Calculated properties

At the MACE-MPA-0 (machine-learned potential) level, Li2TaNbSe6 [R3] shows a formation enthalpy of -0.8 eV/atom. At the PET-OMAD-S (machine-learned potential) level, rhombohedral Ti₂HfTa₂Si₅ [#160] shows a formation enthalpy of -0.4 eV/atom. At the MACE-MPA-0 (machine-learned potential) level, orthorhombic TiZr₃O₈ [#47] shows a formation enthalpy of -3.3 eV/atom. According to WC, NaCl-type LaS has a formation enthalpy of -2.3 eV/atom. Experiment gives LaS (Fm-3m) a formation enthalpy of -456 kJ/mol (298 K). At the PBEsol level, tetragonal SrPbHf₂O₆ [#123] shows a formation enthalpy of -3.0 eV/atom. According to PBEsol, trigonal InAlP₂ [#156] has a formation enthalpy of -0.4 eV/atom. According to PBEsol, tetragonal Cd₂ZrTiO₆ [#123] has a formation enthalpy of -2.2 eV/atom. According to PBEsol, orthorhombic Nb₃WO₈ [#71] has a formation enthalpy of -2.5 eV/atom. At the PBE level, tetragonal WTeO₆ [#87] shows a formation enthalpy of -1.4 eV/atom. At the SCAN level, monoclinic Ga₄Al₂P₃As₃ [#6] (remark: doubtful: it includes the strain energy of another functional's geometry) shows a formation enthalpy of -0.5 eV/atom. At the PET-OMAD-S (machine-learned potential) level, trigonal NbTiAlC [#156] shows a formation enthalpy of -0.7 eV/atom. According to r2SCAN, ZrW4C5 [P-6m2] (remark: doubtful: it includes the strain energy of another functional's geometry) has a formation enthalpy of -0.2 eV/atom. At the LDA level, hexagonal Sn₃Sb₄ [#176] shows a formation enthalpy of 0.2 eV/atom. At the PET-OMat-S (machine-learned potential) level, tetragonal Li₁₂TeMoN₈ [#115] shows a formation enthalpy of -0.6 eV/atom. According to r2SCAN+rVV10, rhombohedral TiGaCl₆ [#146] has a formation enthalpy of -1.7 eV/atom. According to RPBE, orthorhombic WHf₃O₈ [#65] has a formation enthalpy of -2.8 eV/atom. According to MACE-MPA-0 (machine-learned potential), rhombohedral Sc₂BiAlO₆ [#146] has a formation enthalpy of -2.9 eV/atom. According to PBE+U, orthorhombic La₄TlNiO₈ [#65] has a formation enthalpy of -2.7 eV/atom. At the PBEsol level, La3Al [Pm-3m] shows a formation enthalpy of -0.2 eV/atom. At the PET-OMat-S (machine-learned potential) level, cubic Au₃Zn [#221] shows a formation enthalpy of -0.1 eV/atom. According to r2SCAN, Ag2P2S3Te3 [Cm] (remark: doubtful: it includes the strain energy of another functional's geometry) has a formation enthalpy of -0.1 eV/atom. According to RPBE, monoclinic HfNbO₄ [#7] (remark: doubtful: it includes the strain energy of another functional's geometry) has a formation enthalpy of -2.9 eV/atom. At the PBEsol level, tetragonal Fe₅PtNi₄ [#123] shows a formation enthalpy of -0.1 eV/atom. According to r2SCAN, orthorhombic Pb₃Sn₃STe₅ [#47] has a formation enthalpy of -0.4 eV/atom. At the PBEsol level, tetragonal Sr₂HfRuO₆ [#87] shows a formation enthalpy of -2.6 eV/atom. According to PBE, ZrNbN2 [P-6m2] (remark: doubtful: it includes the strain energy of another functional's geometry) has a formation enthalpy of -1.4 eV/atom. At the PBEsol level, Ga2AlN3 [P63mc] shows a formation enthalpy of -0.9 eV/atom. At the r2SCAN+rVV10 level, TiMg [R-3m] (remark: doubtful: it includes the strain energy of another functional's geometry) shows a formation enthalpy of 0.2 eV/atom. At the r2SCAN level, a two-dimensional (2D) nanosheet of CdI₂ shows a formation enthalpy of -0.9 eV/atom. According to LDA, rhombohedral PbCdSeTe [#160] (remark: doubtful: it includes the strain energy of another functional's geometry) has a formation enthalpy of -0.1 eV/atom. At the r2SCAN+D3(BJ) level, trigonal In₂TeSe [#156] shows a formation enthalpy of -0.5 eV/atom. At the PBE level, rhombohedral Cu₂SnGeO₆ [#146] shows a formation enthalpy of -1.0 eV/atom.